DFT results

monoclinic HfO2, Ba_Hf-W_Hf pair, charge -1, spin 1/2, about C1 symmetry, nucleus: Hf with 7 O at 2.06 to 2.19 Å, 3.24 Å from the atom with the most spin by DD-PBE0 on HSE06 geometries (remark: hardly checked against measurements for such a metal; the isotropic part lacks core polarization) -> isotropic hyperfine coupling constant of ¹⁷⁷Hf 36.2 MHz, ¹⁷⁷Hf anisotropic hyperfine parameter b (A∥ = a + 2b) 1.31 MHz